Computed values

Within r2SCAN, In2Mg3Sc3 in P4/mmm (remark: the magnetic order is undecided) is found to have a magnetization M of 0.10 μB per atom.
Within r2SCAN, Zn3Zr in Pm-3m (no spin) is found to have a density of 7.27 g/cc, an energy of cohesion of 2.81 eV/atom and a D(EF) of 0.623 per eV per atom.
V2Gd2O7 in P-1 was studied in r2SCAN+U, where its calculated direct band gap equals 1.14 eV and its calculated band gap with SOC equals 1.10 eV.
PtCoO2 in R-3m was studied in r2SCAN, where its volume equals 10.2 Å^3/atom.